Simulation summary

* clean Ru(0001), tricarbonyl(trimethylenemethane)ruthenium adsorbed on a full inhibitor layer of CF3C2H4SH (bound by CF3C2H4SH → C3H4SF3* + ½ H2; 5.7 per nm²), less one molecule per cell,, 1.57 nm² cell: transition-state theory on rev-vdW-DF2//r2SCAN+rVV10 (remark: not checked against measurements; the reference layer relaxed to a lower form; with estimated vibrations) Arrhenius activation energy of molecular desorption (250 °C) 0.47 eV, log10 of the rate constant of molecular desorption in s⁻¹ (150 °C) 11.9, log10 of the rate constant of molecular desorption in s⁻¹ (250 °C) 13.0